Calculated properties

Task: estimate the DFT-r2SCAN result for Ca3O5C in Pnma, #62.
Answer: ΔHf -2.71 eV per atom

Q: What does DFT-r2SCAN give for Nb7TiN12 in Pm, #6?
A: The ΔHf is -1.16 eV per atom.

Q: What does DFT-r2SCAN give for Al12Ba3Se20 in Pmn2_1, #31?
A: The ΔHf is -1.25 eV per atom.

Task: estimate the DFT-PBEsol result for ordered Cd0.25Zn1.75As2O7 in P1, #1.
Answer: ΔHf -1.34 eV per atom

Task: estimate the r²SCAN+U result for TcVO3 in R32, #155.
Answer: ΔHf -2.00 eV per atom

Q: What does DFT-HSE06 give for B3As2O6F3 in R-3c?
A: The ΔHf is -2.14 eV per atom.

Task: estimate the r²SCAN+rVV10 result for Mn(SO4)(SeO3) in P-3.
Answer: ΔHf -1.34 eV per atom

Task: estimate the r²SCAN+rVV10 result for WLa3O6Cl3 in P6_3/m, #176.
Answer: ΔHf -3.29 eV per atom

In the lab, ZnF2 (P42/mnm) shows a formation enthalpy of -764.4 kJ/mol, or -2.641 eV/atom (298 K, fluorine bomb calorimetry).
Q: What does r²SCAN+rVV10 give for rutile zinc fluoride?
A: The ΔHf is -2.62 eV per atom.

Q: What does DFT-r2SCAN give for Ti9Ni2Ru18B8 in P4/mbm?
A: The ΔHf is -0.57 eV per atom.

Q: What does r²SCAN+U give for Ni2PtIrO8 in Cmmm?
A: The ΔHf is -0.88 eV per atom.

Q: What does DFT-r2SCAN give for K3InO3 in C2/m?
A: The ΔHf is -1.55 eV per atom.

Q: What does r²SCAN+D4 give for Ge2AsTe3I in R-3m?
A: The ΔHf is -0.05 eV per atom.

Q: What does DFT-r2SCAN give for LiAsTeO6 in P42nm?
A: The ΔHf is -1.34 eV per atom.

Q: What does DFT-r2SCAN give for Sn2HfO6 in Pmmm, #47?
A: The ΔHf is -2.50 eV per atom.

Task: estimate the DFT-r2SCAN result for GaMnN2 in Pna2_1, #33.
Answer: ΔHf -0.42 eV per atom